{"formula": "ordered Sn0.25Ge0.5Si0.25", "sg": "Cm", "case": "25% unlike-species pairs, R3m ordering", "xc": "DFT-PBE", "theoretical VBM–CBM gap [eV]": 0.00}
{"formula": "VSnSe2S2", "sg": "P3m1", "case": "under uniaxial strain of -3% in the [1-100] direction", "xc": "optB88-vdW", "theoretical VBM–CBM gap [eV]": 0.00}
{"formula": "titanium(IV) oxide", "sg": "Fm-3m", "case": "using the HfO2 cell parameters", "xc": "HSE06+SOC", "theoretical VBM–CBM gap [eV]": 2.41, "measured": "unstrained TiO2 (anatase, I41/amd): band gap 3.2 eV (bulk value)"}
{"formula": "zinc blende gallium(III) antimonide", "sg": "F-43m", "xc": "RPBE+D3", "theoretical VBM–CBM gap [eV]": 0.00, "measured": "band gap 0.73 eV (zinc blende, 300 K, direct)"}